DFT results

We ran ωB97X-D3(BJ) on gaseous MoCp(allyl)(CO)⁻ (doublet, anion of: (allyl)(carbonyl)(cyclopentadienyl)molybdenum) and found that its Hirshfeld spin population on the allyl ligand is 0.06 and its Hirshfeld spin population on the carbonyl ligand is 0.06.